First-principles data

Crystal	System	Method	Remark	Energy of mixing from Pt2Se3Te and Pt2S3Te as such sheets [meV/atom]
Pt4Se3S3Te2	sheet	GGA-PBE	doubtful: it includes the strain energy of another functional's geometry	1.188
ordered PtSe0.25S1.25Te0.5	sheet	HSEsol	doubtful: it includes the strain energy of another functional's geometry	5.691